{"formula": "Mn₅Pt", "sg": "No. 12", "xc": "PET-OMat-S (machine-learned potential)", "G_VRH [GPa]": 77.19, "E_VRH [GPa]": 191.1, "ν_H": 0.238, "aggregate compressional wave velocity V_P [km s⁻¹]": 4.704, "S-wave velocity of the polycrystalline material [km s⁻¹]": 2.758, "Θ_D (elastic) [K]": 389.0}
{"formula": "Br", "sg": "P21/c", "xc": "r2SCAN+D3(BJ)", "G_VRH [GPa]": 6.73, "E_VRH [GPa]": 17.02, "ν_H": 0.264}
{"formula": "Ti3TaCd2C2", "sg": "P3m1", "xc": "PET-MAD-S 1.6 (machine-learned potential)", "G_VRH [GPa]": 75.46, "E_VRH [GPa]": 190.1, "C11 [GPa]": 246.4, "C12 [GPa]": 71.21, "C13 [GPa]": 75.87, "C33 [GPa]": 246.0}
{"formula": "Mg3STe2", "sg": "P3m1", "xc": "PET-OMAD-S (machine-learned potential)", "G_VRH [GPa]": 11.57, "E_VRH [GPa]": 31.58, "C11 [GPa]": 55.46, "C12 [GPa]": 32.37, "C13 [GPa]": 28.71, "C33 [GPa]": 60.00}
{"formula": "FrCsNaSb", "sg": "No. 164", "xc": "PET-MAD-S 1.6+D3(BJ) (machine-learned potential)", "G_VRH [GPa]": 8.22, "E_VRH [GPa]": 20.35, "C11 [GPa]": 23.94, "C12 [GPa]": 7.31, "C13 [GPa]": 8.77, "C33 [GPa]": 19.05}
{"formula": "Ta₃AgAu", "sg": "No. 42", "case": "Fmm2 order", "xc": "PET-OMAD-S (machine-learned potential)", "G_VRH [GPa]": 61.54, "E_VRH [GPa]": 165.9, "frequency of the highest optical mode at Γ in the computed cell [1/cm]": 182.6, "total energy with respect to the I4mm-ordered phase [meV per atom]": -1.675, "ν_H": 0.348, "aggregate compressional wave velocity V_P [km s⁻¹]": 4.013}
{"formula": "BaIn₂O₄", "sg": "No. 166", "case": "on the lattice of BaBi2O4", "xc": "MACE-MPA-0+D3(BJ) (machine-learned potential)", "G_VRH [GPa]": 15.58, "E_VRH [GPa]": 37.43, "C11 [GPa]": 29.00, "C12 [GPa]": 9.99, "C13 [GPa]": 7.33, "C33 [GPa]": 105.7}
{"formula": "IrNi2AgO6", "sg": "R3", "xc": "SevenNet-0 (machine-learned potential)", "G_VRH [GPa]": 30.09, "E_VRH [GPa]": 82.38, "C11 [GPa]": 151.2, "C12 [GPa]": 89.39, "C13 [GPa]": 77.61, "C33 [GPa]": 150.8}
{"formula": "RuFeCoGa", "sg": "No. 216", "xc": "MACE-MPA-0 (machine-learned potential)", "G_VRH [GPa]": 89.24, "E_VRH [GPa]": 234.3, "C11 [GPa]": 279.8, "C12 [GPa]": 173.1, "C44 [GPa]": 126.0, "ν_H": 0.313}
{"formula": "SbI₃", "sg": "No. 12", "case": "on the lattice of RuI3", "xc": "rVV10", "G_VRH [GPa]": 17.74, "E_VRH [GPa]": 48.11, "ν_H": 0.356}
{"formula": "Ca₃AsClBr₂", "sg": "No. 123", "xc": "LDA", "G_VRH [GPa]": 27.29, "E_VRH [GPa]": 67.82, "C11 [GPa]": 108.3, "C12 [GPa]": 13.64, "C13 [GPa]": 11.98}
{"formula": "Pb₃Si₃C₈", "sg": "No. 160", "xc": "MACE-MPA-0 (machine-learned potential)", "remark": "doubtful: it relaxed to a cell whose proportions differ from the given one's by over 8%", "G_VRH [GPa]": 31.99, "E_VRH [GPa]": 89.28, "C11 [GPa]": 193.7, "C12 [GPa]": 126.4, "C13 [GPa]": 103.2, "C33 [GPa]": 227.7}